Computed values

Crystal & Symmetry & Functional & Result \\
\hline
TaCuGeSi & P4/nmm & PBEsol & frequency of the lowest Γ-point optical mode (negative values denote imaginary frequencies) 85.66 cm⁻¹; e-ph resistivity at room temperature (I ∥ ab) 37.90 uOhm cm; e-ph resistivity at room temperature (I ∥ c) 85.95 uOhm cm; electron-phonon interaction constant lambda 0.217; electron mean free path at room temperature 9.269 nm \\
Sn2HfGeAs4 & Cm & PET-MAD-S 1.6 (machine-learned potential) & cell volume per atom 29.5 Å³/atom \\